Calculated properties

r2SCAN gives monoclinic La6Ir3Te (P21/m) a ⟨V_Bader⟩(La) of 26.0 Å³, a ⟨V_Bader⟩(Ir) of 35.8 Å³ and a ⟨V_Bader⟩(Te) of 45.2 Å³.
r2SCAN gives Mg15In4Ga (P4/mmm) a ħω_p of 7.14 eV, an rms Fermi velocity ⟨v_F²⟩^(1/2) of 10.7 ×10⁵ m/s, a figure of merit ρ_0λ of 10.7 ×10⁻¹⁶ Ω m², a minimum unscreened plasma frequency of 6.78 eV, an ω_p,max of 7.32 eV and a ρ_0λ along the best axis of 10.2 ×10⁻¹⁶ Ω m².